| Crystal | Space group | Functional | Bulk modulus [GPa] |
|---|---|---|---|
| Ta₄Mn₃Ru | Pmmm, #47 | r2SCAN meta-GGA | 260 |
| Nd₃Ni₁₃B₂ | P6/mmm, #191 | r2SCAN meta-GGA | 160 |
| Ti2CrRh | P4/mmm | r2SCAN meta-GGA | 168 |
| Ag2ScF5 | Pnma | r2SCAN meta-GGA | 71 |
| Sc₂CO | C2/c, #15 | r2SCAN meta-GGA | 175 |
| Y₂Pd₅Au₅ | C2/m, #12 | r2SCAN meta-GGA | 139 |
| BaMg2PtAu | I4mm | r2SCAN meta-GGA | 59 |
| CuNiAlF₆ | P-31c, #163 | r2SCAN+U | 71 |